Computed values

| compound | system | theory | remark | Ga 1s BE shift (initial state only) vs. mean Ga BE of the defect-free film [eV] | initial-state Ga 1s core-level shift (CLS) from the same atom's binding energy in the pristine structure [eV] |
|---|---|---|---|---|---|
| InGaZnO₄ (amorphous, quench rate = 3 K/ps) | Ga atom (bonded to 4 O; 2.71 Å from the defect) at interstitial H (charge -1; as H on metal; nearest metals Zn at 1.5 Å, Ga at 2.5 Å, Ga at 2.7 Å, In at 2.9 Å and Ga at 3.0 Å) | r²SCAN | not checked against measurements; a learned potential made the glass; usually not the lowest form at this charge; includes a lasting rearrangement of the glass; without the cell's charged background, about 0.2 eV higher per unit of positive charge; with the core hole its sign may differ | 0.20 | 0.04 |